MS-B86bl gives orthorhombic ZnSiN2 in Pna21 a hole conductivity effective mass (directional harmonic mean) of 1.130 mₑ.

PBEsol predicts that RbKMg2BiSb in Amm2 (remark: doubtful) has a hole conductivity effective mass (directional harmonic mean) of 0.450 mₑ.

rVV10 predicts that C4F6 in R-3m, no. 166 (at 3 GPa) (remark: doubtful) has a hole conductivity effective mass (directional harmonic mean) of 5.487 mₑ.

r2SCAN-L predicts that Se8TiZr3 in P-43m, no. 215 (remark: doubtful) has a hole conductivity effective mass (directional harmonic mean) of 0.524 mₑ.